Simulation summary

Q: What does HSE06 on r2SCAN geometries give for an O atom (bonded to 1 Ga and 3 Zn; 2.24 Å from the defect) at an O vacancy holding two H (charge 0; as two H on metals; the missing O was bonded to 1 Ga and 3 Zn; nearest metals Ga at 1.9 Å, Zn at 2.0 Å, Zn at 2.0 Å, Zn at 2.3 Å and Ga at 3.4 Å) in amorphous In-Ga-Zn oxide (In:Ga:Zn = 1:3:6) (remark: such values missed their lab check; a learned potential made the glass)?
A: The C_Q(¹⁷O) is 1.94 MHz.

Task: estimate the GGA-PBEsol result for oxygen at the coincidence-lattice interface of aluminum (111) with the titanium-terminated (111) face of TiN (one solute atom per 0.90 nm², matched at 13:12 surface cells, rotated by 16.1°, TiN strained by -1.7% and -1.7%) (remark: the same calculation in r2SCAN missed its lab check; an idealized interface, with no sites tried inside the TiN; the fracture surfaces are metastable; the conductor would break within itself first).
Answer: Rice-Wang strengthening energy per solute atom (positive = strengthening, negative = embrittling), solute remaining on the Al surface -0.58 eV

Task: estimate the HISS result for V_O with 2 added F near the a-HfO2/a-In2O3 interface (0.0 Å into the amorphous HfO2 from interface 1) (remark: one site in one model; a lower structure may be missing; includes a wider rearrangement of the stack; not checked against measurements).
Answer: reaction energy of passivation with F2 as the atomic reservoir, EF at midgap of amorphous In2O3 (negative if exothermic) -5.90 eV and passivation energy, 2 HF in and H2 out, exothermic < 0, Fermi level at amorphous In2O3 mid-gap 0.18 eV

Q: What does PBEsol on HSE06 geometries give for an oxygen-site vacancy (V_O) in cubic yttrium oxide (Ia-3) (charge -1, spin 1/2, about C1 symmetry, nucleus: O with 4 Y at 2.21 to 2.33 Å, 2.33 Å from the atom with the most spin)?
A: The ¹⁷O isotropic hyperfine coupling constant is -3.18 MHz, the anisotropic ¹⁷O hyperfine coupling constant b (A∥ = a + 2b) is -2.30 MHz, the CQ(¹⁷O) is -1.03 MHz and the ∫(ρ↑ − ρ↓) dV over the atom's Voronoi cell is 0.046 electrons.

Q: What does r²SCAN give for an O atom (bonded to 2 In and 1 Zn; 3.65 Å from the defect) at an O vacancy (charge +2; the missing O was bonded to 1 In, 1 Ga and 1 Zn; nearest metals Zn at 2.3 Å, Ga at 2.7 Å, In at 3.0 Å, In at 3.1 Å and Ga at 3.4 Å) in a-InGaZnO (In:Ga:Zn = 2:1:2) (remark: not checked against measurements; a learned potential made the glass; without the cell's charged background, about 0.2 eV higher per unit of positive charge; with the core hole its sign may differ)?
A: The initial-state O 1s binding energy relative to the average for oxygen in the defect-free film is -0.58 eV and the initial-state chemical shift of the O 1s XPS binding energy from the same atom's defect-free value is -0.41 eV.

Q: What does PBEsol ΔSCF on r2SCAN+rVV10 geometries give for an N atom (in a molecule with no bond to the surface; bonded to H, C and Si; accepting an H bond from O) of intact adsorbed SiH2(NHtBu)2 on amorphous SiO2 surface at a coverage of 4.1 OH per nm² (coverage 0.69 per nm²) (remark: not checked against measurements; one small patch, and a learned potential made the glass; the surface is metastable, as it has a lower form)?
A: The core-level N 1s binding-energy shift (relative to N bonded to H, C and Si in gaseous SiH2(NHtBu)2) is 0.36 eV.

Task: estimate the PBE0-D3(BJ) on r2SCAN+rVV10 geometries result for the reaction La-O + NH3 → La-NH2 + H-O of one molecule with one La-O bond in LaAlO3 glass (at one 2.45 Å bond picked as typical, with the attacked La bonded to 6 O, and the leaving O to 1 Al and 3 La at angles of 99°, 112° and 121° to the bond) (remark: a learned potential made the glass).
Answer: theoretical Eg(Γ) before the molecule arrives 5.87 eV and theoretical zone-centre energy gap of the cell before the neighbouring molecule reacts 5.91 eV

Task: estimate the B2GP-PLYP-D3(BJ)//ωB97X-D3(BJ) result for gaseous RuCl3(NH2) (name: amidotrichlororuthenium) (remark: not checked against measurements; spin-contaminated).
Answer: vertical ionization energy 9.01 eV

Q: What does optB86b-vdW on r2SCAN geometries give for Al migration by the vacancy mechanism in IrO2 (P42/mnm) (on Ir's site, paired with a vacancy of Ir) (remark: not checked against measurements; activation energies built on it missed their lab check)?
A: The migration energy along [001] is 4.49 eV and the upper bound on the migration barrier for three-dimensional diffusion is 4.60 eV.

Task: estimate the transition-state theory on rev-vdW-DF2 on r2SCAN+rVV10 geometries result for one Xe atom in amorphous SiC:H with a hydrogen content of 42 at.% (simulation cell Si40C44H60) (remark: not checked against measurements; the glass is a bond-switching model; uncertain by an order of magnitude or more; a real film may be far more permeable; in some cells the top is approximate, as no saddle converged).
Answer: common logarithm of the infinite-dilution permeability in mol m⁻¹ s⁻¹ Pa⁻¹ at T = 25 °C (median of 5 supercells) -75.4, common logarithm of the infinite-dilution permeability in mol m⁻¹ s⁻¹ Pa⁻¹ at T = 200 °C (median of 5 supercells) -52.9 and common logarithm of the infinite-dilution permeability in mol m⁻¹ s⁻¹ Pa⁻¹ at T = 400 °C (median of 5 supercells) -41.5

Q: What does r2SCAN+rVV10 give for the etch step (*Si)GeH3 → *SiH + GeH2(g) (GeH2 leaving) on Si(111), with one H on each top Si atom (1.15 nm² cell) (remark: this method missed its lab check on barriers; a lower path may exist; the products lie above the transition state; the saddle covers only part of the step)?
A: The E_act is 1.46 eV and the max_(i<j) (Ej − Ei) along the reaction path, including desorption is 2.29 eV.

Q: What does r2SCAN+rVV10 give for NO on an initially clean TiO2(101) surface, anatase polymorph (coverage 0.86 per nm², intact)?
A: The net QTAIM charge of the adsorbate is 0.03 e, the vacuum-level change caused by the adsorbate is -0.25 eV and the adsorbate spin magnetic moment from Hirshfeld partitioning (absolute value) is 0.91 μ_B.

Task: estimate the r2SCAN+rVV10 result for a vacuum-separated HfO2 (001) slab containing 8 cation planes and constructed from the non-centrosymmetric orthorhombic structure (space group Pca2_1) (polar axis c, with 2 H2O taken up on each face per 26 Å² cell, faces named by its polarization as cut) (remark: not checked against measurements; the film left that phase as it relaxed, and what it became depends on the search).
Answer: distance between cation planes 7 and 8, counting from the positively polarised side 2.781 angstrom

Q: What does LAK on r2SCAN geometries give for an O atom (bonded to 2 In and 1 Zn; 2.78 Å from the defect) at interstitial H (charge -1; as H on metal; nearest metals In at 1.8 Å, In at 1.9 Å, Zn at 2.2 Å, Zn at 2.9 Å and Zn at 3.2 Å) in a-InGaZnO (In:Ga:Zn = 1:1:2) (remark: such values missed their lab check; a learned potential made the glass; usually not the lowest form at this charge; includes a lasting rearrangement of the glass)?
A: The C_Q(¹⁷O) is 4.27 MHz.

Q: What does r2SCAN+rVV10 give for the reaction Si-H + H2S → Si-SH + H2 of one molecule with one Si-H bond in a-SiCN:H (39 at.% H, Si36N22C28H54) (at one 1.49 Å bond picked as typical, with the attacked Si bonded to H at 1.49, N at 1.73, N at 1.78 and C at 1.95 Å, and the leaving H to 1 Si) (remark: the glass is a bond-switching model)?
A: The zero-point contribution to the precursor-state energy (referenced to the gas-phase molecule and pristine glass) is 0.04 eV, the zero-point energy (ZPE) contribution to the transition state energy, referenced to the isolated molecule and the empty glass is 0.01 eV and the change in zero-point energy on reaction, from the free gas and the empty glass to the reacted glass and the free by-product is -0.10 eV.

Q: What does DD-PBE0 on HSE06 geometries give for a nitrogen-site vacancy (V_N) in β-silicon nitride (charge 0, spin 1/2, on the N site with 3 Si at a mean 1.73 Å, about Cs symmetry, nucleus: Si with 3 N at 1.75 to 1.77 Å, 2.99 Å from the atom with the most spin) (remark: the isotropic part lacks core polarization)?
A: The ²⁹Si isotropic hf coupling (Axx + Ayy + Azz)/3 is -76.1 MHz and the anisotropic ²⁹Si hyperfine constant b (A∥ = a + 2b) is -9.73 MHz.

Task: estimate the r²SCAN result for a Zn atom (bonded to 4 O; 3.60 Å from the defect) at an O vacancy holding one H (charge +1; as H on metal; the missing O was bonded to 2 In and 1 Zn; nearest metals Zn at 1.8 Å, In at 2.1 Å, Zn at 2.7 Å, In at 2.7 Å and Zn at 2.9 Å) in amorphous In-Zn mixed oxide with a molar In-to-Zn ratio of 1:3 (remark: such values missed their lab check; a learned potential made the glass; includes a lasting rearrangement of the glass).
Answer: ⁶⁷Zn C_Q -14.4 MHz and EFG asymmetry parameter η 0.47

Q: What does ωB97X-D3(BJ) give for gaseous AlH(NEtMe2)⁻ (doublet, in loosely held pieces, anion of: (ethyldimethylamine)hydridoaluminium) (remark: more diffuse functions might bind the anion more; the ion is at best metastable)?
A: The minimum internuclear distance r_min(Al–H) is 1.697 angstrom and the Al–N distance is 4.373 angstrom.

Task: estimate the r2SCAN+rVV10 result for one Hf atom on free-standing graphene with a four-atom hole (one C and its three neighbours) (at the transition state for passing through).
Answer: out-of-plane distance from the center plane of the sheet 0.15 angstrom, q_Bader(Hf) 2.20 e, Hirshfeld-partitioned spin magnetization on Hf 0.00 μ_B, spin moment of the whole cell (N↑ − N↓) 0 μ_B, minimum Hf–C separation 2.28 angstrom and sheet deformation energy 4.82 eV

Q: What does r2SCAN on r2SCAN+rVV10 geometries give for a C atom (in C6H15O3Si; bonded to 3 H and C; one of 3 alike) of reacted Si(OEt)4 (split into C6H15O3Si (on Mo and O) and C2H5O (on Mo)) on Mo(110)-(2×1)-O (θ = 1/2, 3-fold hollow sites) (coverage 0.89 per nm²) (remark: other products may be lower; the hole is probably overscreened in this small cell; a charge-transfer final state, so the main line may lie higher)?
A: The q_Bader(C) with the core hole (hole charge included) is -1.14 e and the Bader electrons gained by the adsorbate upon core-hole creation (overestimates the charge transfer) is 0.42.

Q: What does PBE0-D3(BJ)//ωB97X-D3(BJ) give for the gas-phase dissociative ionization e⁻ + BF(OH) → BF + OH⁺ + 2 e⁻ (remark: not checked against measurements)?
A: The 0 K thermochemical limit for the reaction is 17.20 eV.

Task: estimate the r2SCAN+rVV10 result for a free-standing (111) film of 4 cation layers cut from polar orthorhombic (Pca21) ZrO2 (polar axis c, with 1 × (OH⁻ added on the positive face and H⁺ added on the negative face) per 46 Å² cell) (remark: the same calculation in HSE06 missed its lab check; sensitive to the arrangement of H; the k-mesh can miss a band edge).
Answer: bulk-referenced ionization potential of the positively polarized surface 6.87 eV and IP (bulk VBM, P⁻ surface) 6.53 eV

Task: estimate the r²SCAN result for an O atom (bonded to 2 In, 1 Ga and 1 Zn; 2.92 Å from the defect) at an O vacancy holding one H (charge +1; as H on metal; the missing O was bonded to 3 In and 1 Ga; nearest metals Ga at 1.9 Å, In at 2.2 Å, In at 2.4 Å, In at 2.6 Å and Ga at 3.6 Å) in InGaZnO4 in the amorphous phase (remark: such values missed their lab check; a learned potential made the glass; the sign means little, as η is near 1).
Answer: C_Q(¹⁷O) -1.12 MHz and EFG asymmetry parameter η 0.99

Q: What does r2SCAN-D4//rev-vdW-DF2 give for solid Mn(C5H5)(CO)3 (molecular crystal, space group P21/c, 4 formula units per primitive cell) (remark: the same calculation in rev-vdW-DF2 missed its lab check on differences between like compounds)?
A: The sublimation energy at 0 K without ZPE is 79.4 kJ mol⁻¹, the molar enthalpy of sublimation at T = 298 K is 72.9 kJ mol⁻¹ and the dispersion component (D4) of the static energy of sublimation is 41.9 kJ mol⁻¹.